{"formula": "reaction RhCp(CO)2* → RhCp(CO)* + CO* on Rh(211)", "xc": "rev-vdW-DF2", "remark": "this method puts whole depositions too far uphill; a bond is so stretched that an adsorbate may be little more than its pieces", "ΔE of reaction with adsorbates at infinite separation [eV]": -0.29}
{"formula": "wurtzite BeO", "sg": "P63mc", "case": "H on O's site, charge -1, H relaxed off the site, like an interstitial beside a vacancy", "xc": "DFT (PBEsol)", "length of each of the 2 shortest H–Be contacts, counting neighbors of H and of its unrelaxed position [angstrom]": 1.38, "H–Be bond-stretching force constant k (2 closest Be among the neighbours of H and of its original site) [eV/Å²]": 7.3, "interatomic distance from H to its 3rd nearest Be among the neighbours of H and of its original site [angstrom]": 1.59, "H–Be stretching force constant for the 3rd nearest Be among the neighbors of H and of its initial site [eV/Å²]": 0.2, "length of each of the 2 shortest H–O contacts, counting neighbors of H and of its unrelaxed position [angstrom]": 2.01, "H–O bond-stretching force constant k (2 closest O among the neighbours of H and of its original site) [eV/Å²]": 4.2}
{"formula": "reaction Al(acac)Cl* → AlCl* + acac* on Al-terminated θ-CuAl2(001)", "case": "acac: acetylacetonate", "xc": "optB88-vdW//rev-vdW-DF2", "remark": "the same calculation in rev-vdW-DF2 missed its lab check; the surface itself rearranges; DFT didn't follow the whole path", "Ea from the adsorbed reactant [eV]": 0.79}
{"formula": "cubic Nb", "sg": "Im-3m", "case": "V_Nb-mediated W_Nb diffusion, path: the lowest for long-range travel", "xc": "DFT (PBEsol)", "remark": "this method makes the host too soft in shear; a rival form or path lies close; an unconfirmed saddle; this method missed its lab check", "biaxial strain sensitivity of the activation energy for migration, (110) plane, tension positive, signed minimum over orientations [meV/%]": -58, "dE_m/dε for in-plane biaxial strain, (110) plane (ε > 0 in tension, max. over orientations) [meV/%]": 60, "change in migration barrier per unit tensile strain, uniaxial stress along [100] [meV/%]": 1}
{"formula": "zincite (ZnO)", "case": "Sn dopant on a Zn site, charge +1, spin 1/2, about C3v symmetry, nucleus: Zn with 4 O at 1.95 to 2.04 Å, 3.31 Å from the atom with the most spin, mean of 3 alike", "xc": "hybrid DFT (HSE06)", "remark": "probably depends on the cell's size; the isotropic part lacks core polarization", "principal component of A(⁶⁷Zn) with the smallest absolute value [MHz]": 16.4, "intermediate-magnitude principal value of the ⁶⁷Zn hyperfine tensor [MHz]": 16.4, "principal component of A(⁶⁷Zn) with the largest absolute value [MHz]": 17.2}
{"formula": "cubic LiAg2Ge (lithium silver germanide)", "sg": "Fm-3m", "case": "single-crystalline, specularity parameter p = 0, average over crystal orientations", "xc": "RPBE + a Boltzmann size-effect model", "remark": "not checked against measurements; its bulk resistivity comes from a calculation that missed its lab check", "thin-film resistivity at 295 K and 5 nm thickness [uOhm cm]": 27.8, "thin-film resistivity at 295 K and 10 nm thickness [uOhm cm]": 21.6, "thin-film resistivity at 295 K and 20 nm thickness [uOhm cm]": 18.4, "thin-film resistivity at 295 K and 50 nm thickness [uOhm cm]": 16.6}
{"formula": "amorphous Si3N4 film surface with NH2 and NH site densities of 4.3 and 4.3 nm⁻², respectively", "case": "RuO4 adsorbed, surface cell area 1.16 nm², p = 10 Pa", "xc": "transition-state theory on r2SCAN+rVV10", "remark": "not checked against measurements; an electron probably moves on adsorption; its electronic state is in doubt; one patch of a glass that a learned potential made; the slab has a lower form", "log10 θeq of the intact molecule at 250 °C, neglecting reactions": -4.8}
{"formula": "the first transition state in the aqueous cleavage of the Si-F bond of Si(OH)3-F by HO2⁻ (keeping its O-O bond)", "case": "3 further explicit waters, etchant at 1 mol/L, associative path; at this point: Si-O forms", "xc": "B3LYP-D4/C-PCM", "d(Si–F) for the bond to the leaving group [angstrom]": 1.645, "modulus of the imaginary frequency ωi [1/cm]": 45, "incipient Si–O bond length [angstrom]": 2.412, "bond angle between the attacking and departing groups [deg]": 178}